DFT-r2SCAN predicts that Zr6C2O [Pnnm] has a formation energy from the elements of -1.13 eV per atom.
SG4 gives Zr2ThO6 [C2/m] a conduction-band effective mass of 1.48 mₑ.
DFT-HSE06 predicts that a Li-on-Sn substitution (Li_Sn) in SnCd3Se4 [I-42m] (1 in 4) (remark: doubtful: a missing or small moment may come from starting with too little spin, or none) has a calculated width of the largest electronic gap close to EF of 1.179 eV, a total spin moment per cell of 0.000 μ_B and a max. atomic spin moment ms of 0.000 μ_B.
rVV10 predicts that a neutral Ta-on-Ti antisite in Ti2TaMoS8 [Imm2] (24-atom cell, from the pure elements) has an energy of formation of 0.58 eV.
rSCAN predicts that SnZr4C2Se [P-6m2] (remark: doubtful) has an electronic DOS in a window of about ±0.4 eV centered on the Fermi energy of 0.281 states/eV per atom.
DFT-r2SCAN predicts that NbCs2I6 [Fm-3m] has a formation energy from the elements of -1.30 eV per atom.
WC gives Ba3Sr2In4 [P-3m1] an electronic DOS in a window of about ±0.2 eV centered on the Fermi energy of 0.669 states/eV per atom.
DFT (LDA) predicts that a (110) slab of In3As2Sb [Cmc2_1] (8.6 Å film) (remark: doubtful: it includes the strain energy of another functional's geometry) has a surface energy of 0.50 J m-2.
HLE16 predicts that CdAgCuI4 [C2] has a conduction-band effective mass of 0.61 mₑ.
DFT-HSE06 gives a neutral In-on-As antisite defect (In_As) (site 1 of 4) in Ga5InP2As4 [Cm] (36-atom cell, from the pure elements) (remark: doubtful: it includes the strain energy of another functional's geometry) an energy of formation of 3.00 eV.
r2SCAN+rVV10 gives BiSb2GaTe6 [P1] (remark: doubtful: the cell's symmetry or starting geometry may have kept it from a lower structure) an electronic DOS in a window of about ±0.4 eV centered on the Fermi energy of 0.176 states/eV per atom.
DFT-PBEsol predicts that silver indium selenide [P3m1] has an electronic DOS in a window of about ±0.2 eV centered on the Fermi energy of 0.188 states/eV per atom.
DFT-r2SCAN gives an As-on-Mg substitution (As_Mg) in antifluorite magnesium germanide (1 in 32) (remark: doubtful) a total spin moment per cell of 0.250 μ_B and a max. atomic spin moment ms of 0.057 μ_B.
PBE0-1/3 predicts that In2MgSe2Te2 [C2] has a volume per atom of 32.3 Å3/atom.
PBEsol+DMFT predicts that neutral Li at an interstitial site (Li_i) in ZnMnCr2F8 [C2/m] (24-atom cell) (remark: not the ground state) has a maximum PM-phase persistent d-shell moment of 4.922 μ_B and a maximum instantaneous local moment of a d shell of 4.929 μ_B.
DFT-r2SCAN gives a (110) slab of CuNi2Co [P4/mmm] (7.0 Å film) a WF of 4.69 eV.